Simulation summary

With HSE06+D3(BJ), we obtain for an O dangling bond (backed by two Hf) near the interface of amorphous HfO2 on monolayer WS2 (1.2 Å into the amorphous HfO2 from interface 1) (remark: one site in one model; shallow levels aren't counted) an energetically favored charge state across the whole bandgap of monolayer (ML) WS₂ of -1 e.